DFT results

a-In–Ga–Zn–O with cation ratio In:Ga:Zn = 3:2:1, Ga atom (neighbours O at 1.83, 1.83, 1.86 and 1.92 Å; nearest metal Zn at 2.90 Å; 2.47 Å from the defect) at interstitial H (charge +1; as a hydroxyl; nearest metals Ga at 2.5 Å, In at 2.6 Å, Ga at 2.6 Å, In at 2.7 Å and In at 2.8 Å) | LAK on r²SCAN geometries (remark: such values missed their lab check; a learned potential made the glass) | C_Q (e²qQ/h) of ⁷¹Ga 20.4 MHz | electric-field-gradient (EFG) asymmetry η 0.50
a 4-atom Pd cluster on bare RuAl(110), unreacted with the surface | RPBE (remark: the same calculation in r2SCAN+rVV10 missed its lab check) | ΔE(upright or heaped − flat-lying) 1.39 eV
a-In–Ga–Zn–O with cation ratio In:Ga:Zn = 1:2:1, O atom (bonded to 1 In, 1 Ga and 1 Zn; 3.91 Å from the defect) at interstitial H (charge -1; as H on metal; nearest metals In at 1.7 Å, Ga at 1.8 Å, Ga at 2.5 Å, Zn at 3.1 Å and Ga at 3.4 Å) | r²SCAN (remark: not checked against measurements; a learned potential made the glass; usually not the lowest form at this charge; includes a lasting rearrangement of the glass; without the cell's charged background, about 0.2 eV higher per unit of positive charge; with the core hole its sign may differ) | ΔEB(O 1s, initial state) with respect to the pristine-film O average -0.42 eV | ΔEB(O 1s, initial state) with respect to the same site in the defect-free cell -0.27 eV
single Al atom adsorbed on Au(100) | RPBE (remark: the same calculation in r2SCAN+rVV10 missed its lab check on barriers) | lowest-barrier direction's hop activation energy 0.835 eV | adatom–surface atom exchange barrier, Eex 0.007 eV
gas-phase silylation Co(EtCp)2 + SiH4 → Co(EtCp)(SiH3) + EtCpH, EtCpH: 1-ethylcyclopentadiene | ωB97X-D3(BJ) | ΔS‡(298 K, 1 bar) relative to separated reactants on the doublet surface -149.6 J/(mol K) | ΔZPVE from the separated reactants to the doublet TS 4.4 kJ/mol
indium at the sigma-3 (110) CSL twist boundary of body-centred cubic Mo, solute coverage of one atom per 0.84 nm² | PBEsol (remark: only its sign in r2SCAN was checked against measurements) | change in Griffith work of interfacial separation per solute atom (Rice-Wang, negative if embrittling), solute at the energetically preferred site on either fracture surface -2.08 eV
amorphous In-Zn-O with In:Zn = 1:3, O atom (bonded to 4 Zn; 3.14 Å from the defect) at an O vacancy holding one H (charge -1; as H on metal; the missing O was bonded to 1 In and 3 Zn; nearest metals Zn at 1.9 Å, Zn at 2.0 Å, Zn at 2.1 Å, In at 2.2 Å and Zn at 3.1 Å) | LAK on r²SCAN geometries (remark: such values missed their lab check; a learned potential made the glass; it may ionize in a larger cell; metals trap two of the electrons, and in HSE06 such forms are almost never as stable as charge +1) | C_Q(¹⁷O) -2.42 MHz
hexagonal TaB2 (space group P6/mmm), Ru_i migration | r²SCAN | QTAIM (Bader) net atomic charge of Ru at the saddle point -0.59 e | transition-state ruthenium magnetic moment 0 Bohr magnetons | relaxation volume ΔV_rel at the transition state 26.0 Å3 | shortest Ru-B interatomic distance at the saddle point 2.04 Å | shortest Ru-Ta interatomic distance at the saddle point 2.12 Å